First-principles data

The (100) surface of ErIr2Si2 in I4/mmm (4.0 Å film) was studied in r2SCAN+SOC (remark: doubtful), where its average DOS within approximately ±0.2 eV of the Fermi level equals 1.128 states/eV per atom. Within LDA, the tetragonal YScAs(100) surface in #129 (10.2 Å film) is found to have an average DOS within approximately ±0.2 eV of the Fermi level of 1.103 states/eV per atom. Within HISS, the hexagonal TiAg2(10-11) surface in #191 (4.5 Å film) is found to have an average DOS within approximately ±0.2 eV of the Fermi level of 0.478 states/eV per atom. the tetragonal CaPd2GeSi(100) surface in #107 (6.3 Å film) was studied in HSEsol+SOC (remark: doubtful), where its average DOS within approximately ±0.2 eV of the Fermi level equals 0.484 states/eV per atom. Within r2SCAN+rVV10, the hexagonal V2NAs(11-20) surface in #194 (7.6 Å film) is found to have an average DOS within approximately ±0.2 eV of the Fermi level of 0.682 states/eV per atom. the tetragonal Ta4Mo(100) surface in #87 (14.6 Å film) was studied in r2SCAN, where its average DOS within approximately ±0.2 eV of the Fermi level equals 0.943 states/eV per atom. the tetragonal YCo2P2(100) surface in #129 (5.8 Å film) was studied in r2SCAN, where its average DOS within approximately ±0.2 eV of the Fermi level equals 0.559 states/eV per atom, its spin polarization near the Fermi level equals -22.84 % and its largest on-site spin moment equals 1.408 Bohr magnetons. Within LDA, the cubic ScNi2Sb(110) surface in #225 (8.7 Å film) (remark: doubtful) is found to have an average DOS within approximately ±0.2 eV of the Fermi level of 0.505 states/eV per atom. A (10-10)-cut slab of Ni2Zn2Ge (about 14 Å thick (on the ordered crystal's own axes)) was studied in PBEsol, where its average DOS within approximately ±0.2 eV of the Fermi level equals 0.456 states/eV per atom. Within v2-sregTM, the orthorhombic CaGa2Sn(100) surface in #62 (10.7 Å film) (remark: doubtful) is found to have an average DOS within approximately ±0.2 eV of the Fermi level of 0.336 states/eV per atom. Within HSEsol, the monoclinic Ag2In5Sn(010) surface in #8 (6.4 Å film) (remark: doubtful) is found to have an average DOS within approximately ±0.2 eV of the Fermi level of 0.269 states/eV per atom. the L12 FePd3(311) surface (6.9 Å film) was studied in HSE06 (remark: doubtful: the cells may be in different spin or electronic states, so their differences needn't come from the stated change), where its average DOS within approximately ±0.2 eV of the Fermi level equals 0.299 states/eV per atom, its spin polarization near the Fermi level equals -28.76 % and its largest on-site spin moment equals 3.855 Bohr magnetons. A (110)-cut slab of Sc4Ru3Si (about 9 Å thick (on the ordered crystal's own axes), with Ni for the outermost Ru) was studied in HSE03, where its average DOS within approximately ±0.2 eV of the Fermi level equals 0.513 states/eV per atom. Within r2SCAN, FeRhNi2 in I4/mmm is found to have an average DOS within approximately ±0.2 eV of the Fermi level of 0.434 states/eV per atom, an average Fermi velocity of 4.479 10⁵ m/s, a spin polarization near the Fermi level of -25.61 %, a Hill-averaged shear modulus GH of 97.06 GPa, a Young's modulus E in the Hill approximation of 253.7 GPa and a C11 of 287.3 GPa. Within MS-PBEl, the (10-10) surface plane of trigonal Sc2C (discandium carbide) in #164 (14.2 Å film) is found to have an average DOS within approximately ±0.2 eV of the Fermi level of 0.852 states/eV per atom. the hexagonal Mn4AlC2As(11-20) surface in #187 (4.4 Å film) was studied in r2SCAN (remark: doubtful: the cells may be in different spin or electronic states, so their differences needn't come from the stated change), where its average DOS within approximately ±0.2 eV of the Fermi level equals 0.430 states/eV per atom, its spin polarization near the Fermi level equals -19.12 % and its largest on-site spin moment equals 2.981 Bohr magnetons. Within r2SCAN, the tetragonal Ti4Fe5Al(110) surface in #123 (4.1 Å film) (remark: doubtful) is found to have an average DOS within approximately ±0.2 eV of the Fermi level of 0.856 states/eV per atom, a spin polarization near the Fermi level of -41.92 % and a largest on-site spin moment of 2.461 Bohr magnetons. Within r2SCAN, the tetragonal CuAu5Sn4(110) surface in #79 (5.9 Å film) (remark: doubtful) is found to have an average DOS within approximately ±0.2 eV of the Fermi level of 0.362 states/eV per atom. the tetragonal Y2ScCu3(101) surface in #123 (6.4 Å film) was studied in PBEsol, where its average DOS within approximately ±0.2 eV of the Fermi level equals 1.132 states/eV per atom. the cubic YAgCuIn(110) surface in #216 (7.1 Å film) was studied in PBEsol, where its average DOS within approximately ±0.2 eV of the Fermi level equals 0.657 states/eV per atom. Within PBEsol, V3W3Mo2 in Immm is found to have an average DOS within approximately ±0.2 eV of the Fermi level of 0.543 states/eV per atom, a Hill-averaged shear modulus GH of 104.9 GPa, a Young's modulus E in the Hill approximation of 278.4 GPa, a Voigt-Reuss-Hill Poisson ratio ν_VRH of 0.327, a speed of sound (longitudinal, polycrystalline) of 5.636 km/s and a transverse acoustic velocity vT in polycrystalline form of 2.856 km/s. Within optB88-vdW, the tetragonal Ba2CaReO6(100) surface (5.9 Å film) is found to have an average DOS within approximately ±0.2 eV of the Fermi level of 0.547 states/eV per atom. A (110)-cut slab of Y2PtIn (about 10 Å thick (on the ordered crystal's own axes), with Ga for the outermost In) was studied in PBEsol, where its average DOS within approximately ±0.2 eV of the Fermi level equals 0.666 states/eV per atom. the cubic MgPdAuZn(110) surface in #216 (13.3 Å film) was studied in PBEsol, where its average DOS within approximately ±0.2 eV of the Fermi level equals 0.397 states/eV per atom. the tetragonal Sc5IrZn4(110) surface in #123 (9.3 Å film) was studied in PBEsol, where its average DOS within approximately ±0.2 eV of the Fermi level equals 0.927 states/eV per atom. The (100) surface of TaNi2Al5 in I4/mmm (7.9 Å film) was studied in PBEsol, where its average DOS within approximately ±0.2 eV of the Fermi level equals 0.379 states/eV per atom. the tetragonal Pt2CuIn(100) surface in #139 (8.1 Å film) was studied in PBEsol, where its average DOS within approximately ±0.2 eV of the Fermi level equals 0.439 states/eV per atom. Within vdW-DF3-opt2, the trigonal Hf6CN2(11-20) surface in #162 (5.6 Å film) is found to have an average DOS within approximately ±0.2 eV of the Fermi level of 1.132 states/eV per atom. the cubic MnCu2Ga(110) surface in #225 (6.2 Å film) was studied in PBEsol, where its average DOS within approximately ±0.2 eV of the Fermi level equals 0.442 states/eV per atom and its largest on-site spin moment equals 3.786 Bohr magnetons. A (0001) film of NbAu4 (about 12 Å thick ({111} on the underlying cubic axes), with Ag for the outermost Au) was studied in r2SCAN, where its average DOS within approximately ±0.2 eV of the Fermi level equals 0.469 states/eV per atom. monoclinic AgSeO3 in #11 was studied in HSE03, where its average DOS within approximately ±0.2 eV of the Fermi level equals 0.461 states/eV per atom. Within HSE06, the orthorhombic V2MoGe6(001) surface in #21 (19.7 Å film) is found to have an average DOS within approximately ±0.2 eV of the Fermi level of 0.193 states/eV per atom, a spin polarization near the Fermi level of -61.06 % and a largest on-site spin moment of 2.404 Bohr magnetons.